First-principles data

With PBEsol ΔSCF on r²SCAN+rVV10 geometries, we obtain for a C atom (bonded to 3 H and N; one of 3 alike) of intact adsorbed NMe3 on hydroxylated monoclinic ZrO2(-111), with 4.5 bridging OH per nm² (coverage 0.75 per nm²) (remark: its lab check passed, but had no case like this) a C 1s core ionization energy (relative to the vacuum level of the surface with no adsorbate, calibrated using one experimental peak) of 290.22 eV. With PBEsol ΔSCF on r²SCAN+rVV10 geometries, we obtain for a C atom (in C9H24N3Zr; bonded to 3 H and C; one of 3 alike) of the adsorbed product of the step O-H* + Zr(NEtMe)4 → O-Zr(NEtMe)3* + HNEtMe on hydroxylated α-Al₂O₃ (0001) facet with bridge-bonded OH at a surface concentration of 15.3/nm² (coverage 0.73 per nm²) (remark: its lab check passed, but had no case like this; the product may have lower forms) a C 1s core ionization energy (relative to the vacuum level of the surface with no adsorbate, calibrated using one experimental peak) of 288.75 eV. With HSE06 ΔSCF on r²SCAN+rVV10 geometries, we obtain for a surface C atom (bonded to 3 H, and to N of the adsorbate; 0.8 Å above the adsorbate-free surface's top heavy atom) beside reacted NH3 (split into CH5N (with CH3 from the slab, with no bond to the surface) and H (on O)) on OCH₃-functionalized α-cristobalite SiO₂(101) (4.9 groups/nm²) (coverage 0.61 per nm²) (remark: its lab check passed, but had no case like this; other products may be lower) a C 1s core ionization energy (relative to the vacuum level of the surface with no adsorbate, calibrated using one experimental peak) of 290.82 eV. Calculations on a C atom (bonded to 3 H and N; one of 8 alike) of intact adsorbed Hf(NMe2)4 on bare hexagonal La2O3(0001) (coverage 0.83 per nm²) with PBEsol ΔSCF on r²SCAN+rVV10 geometries (remark: its lab check passed, but had no case like this; a little less sure, as it converged slowly) yield a C 1s core ionization energy (relative to the vacuum level of the surface with no adsorbate, calibrated using one experimental peak) of 290.01 eV. With HSE06 ΔSCF on r²SCAN+rVV10 geometries, we obtain for a C atom (in C16H40N4Ta, which has no bond to the surface; bonded to N and 3 C) of reacted Ta(NtBu)(NEt2)3 (turned into C16H40N4Ta (with H from the slab, with no bond to the surface)) on (0001) surface of β-Si₃N₄ with OH and NH coverages of 6.0 and 6.0 nm⁻² (coverage 0.67 per nm²) (remark: its lab check passed, but had no case like this; the surface is metastable, as it has a lower form; other products may be lower) a C 1s core ionization energy (relative to the vacuum level of the surface with no adsorbate, calibrated using one experimental peak) of 292.05 eV. Calculations on a C atom (bonded to O and Co, and to O of the surface) of intact adsorbed dicobalt hexacarbonyl tert-butylacetylene on clean (-111) face of HfO₂ in the monoclinic phase (coverage 0.76 per nm²) with PBEsol ΔSCF on r²SCAN+rVV10 geometries (remark: its lab check passed, but had no case like this; at best metastable, as a reacted form is lower; less sure, as electrons probably drifted into a level that the hole pulls down) yield a C 1s core ionization energy (relative to the vacuum level of the surface with no adsorbate, calibrated using one experimental peak) of 292.26 eV. With RPBE ΔSCF on r²SCAN+rVV10 geometries, we obtain for a C atom (in C2H5; bonded to 3 H and C; one of 2 alike) of the adsorbed product of the step ZnEt* → Zn* + Et* (earlier: ZnEt2 dissociates at its bond to Et) on bare (111)-oriented rhodium surface (coverage 1.01 per nm²) (remark: its lab check passed, but had no case like this; the product may have lower forms) a C 1s binding energy (referenced to the Fermi level, calibrated to one measured line) of 283.89 eV. Calculations on a C atom (bonded to 2 C and F) of intact adsorbed hexafluorobutadiene on clean MgO(100) surface (coverage 0.71 per nm²) with HSE06 ΔSCF on r²SCAN+rVV10 geometries (remark: its lab check passed, but had no case like this; at best metastable, as a reacted form is lower) yield a C 1s core ionization energy (relative to the vacuum level of the surface with no adsorbate, calibrated using one experimental peak) of 291.67 eV. With HSE06 ΔSCF on r²SCAN+rVV10 geometries, we obtain for a C atom (bonded to H, O and 2 C) of intact adsorbed AlMe2(OiPr) on unpassivated germanium (100) in the p(2×2) tilted-dimer structure (coverage 0.78 per nm²) (remark: its lab check passed, but had no case like this) a C 1s core ionization energy (relative to the vacuum level of the surface with no adsorbate, calibrated using one experimental peak) of 291.29 eV. With RPBE ΔSCF on r²SCAN+rVV10 geometries, we obtain for a C atom (in C4F2; bonded to F and C, and to 3 Ta of the surface) of reacted hexafluorobutadiene (split into 4 × F (on Ta) and C4F2 (on Ta)) on bare (110)-oriented tantalum surface (coverage 0.81 per nm²) (remark: its lab check passed, but had no case like this; other products may be lower) a C 1s binding energy (referenced to the Fermi level, calibrated to one measured line) of 285.17 eV. Calculations on a C atom (in C2H5; bonded to 3 H and C) of reacted AlEt3 (split into C4H10Al (on Al and N) and C2H5 (on Al)) on clean AlN(10-10) surface (coverage 1.08 per nm²) with PBEsol ΔSCF on r²SCAN+rVV10 geometries (remark: its lab check passed, but had no case like this; other products may be lower) yield a C 1s core ionization energy (relative to the vacuum level of the surface with no adsorbate, calibrated using one experimental peak) of 289.67 eV. Calculations on a C atom (bonded to H and 2 C; one of 3 alike) of intact adsorbed pyridine on clean In₀.₅Ga₀.₅As(110) surface (coverage 0.69 per nm²) with HSE06 ΔSCF on r²SCAN+rVV10 geometries (remark: its lab check passed, but had no case like this; the alloy is an ordered stand-in; less sure, as electrons probably drifted into a level that the hole pulls down) yield a C 1s core ionization energy (relative to the vacuum level of the surface with no adsorbate, calibrated using one experimental peak) of 290.41 eV. With HSE06 ΔSCF on r²SCAN+rVV10 geometries, we obtain for a surface C atom (bonded to 3 C, and to Mo of the adsorbate; level with the adsorbate-free surface's top heavy atom; one of 2 alike) beside intact adsorbed MoO2Cl2 on diamond(100)-2×1, clean, symmetric-dimer model (coverage 0.99 per nm²) (remark: its lab check passed, but had no case like this; partly dissociated, with a bond stretched by over 18%) a C 1s core ionization energy (relative to the vacuum level of the surface with no adsorbate, calibrated using one experimental peak) of 289.87 eV and a C 1s chemical shift referenced to the substrate's own C 1s line of -1.13 eV. Calculations on a C atom (in a molecule with no bond to the surface; bonded to H, 2 C and Co; one of 5 alike) of intact adsorbed CoCp(CO)2 on amorphous InGaZnO₄ surface at a coverage of 6.9 OH per nm² (coverage 0.86 per nm²) with HSE06 ΔSCF on r²SCAN+rVV10 geometries (remark: its lab check passed, but had no case like this; one small patch, and a learned potential made the glass; the surface is metastable, as it has a lower form) yield a C 1s core ionization energy (relative to the vacuum level of the surface with no adsorbate, calibrated using one experimental peak) of 290.31 eV. Calculations on a C atom (in C6H8N, which has no bond to the surface; bonded to H and 2 C; one of 5 alike) of reacted aniline (turned into C6H8N (with H from the slab, with no bond to the surface)) on GaN(0001) with 75% OH and 25% H₂O on the top-layer Ga sites (coverage 0.95 per nm²) with PBEsol ΔSCF on r²SCAN+rVV10 geometries (remark: its lab check passed, but had no case like this; the slab has an unscreened polarization field; the surface is metastable, as it has a lower form; the slab's own field lowers the top's lines by roughly 0.2 eV against the substrate's; other products may be lower) yield a C 1s core ionization energy (relative to the vacuum level of the surface with no adsorbate, calibrated using one experimental peak) of 290.22 eV. Calculations on a C atom (in C3H7O; bonded to H, O and 2 C) of reacted Ti(OiPr)4 (split into C9H21O3Ti (on Mo and O) and C3H7O (on Mo)) on Mo(110), with half a layer of O in threefold hollows (2×1) (coverage 0.55 per nm²) with PBEsol ΔSCF on r²SCAN+rVV10 geometries (remark: its lab check passed, but had no case like this; other products may be lower) yield a C 1s binding energy (referenced to the Fermi level, calibrated to one measured line) of 286.19 eV.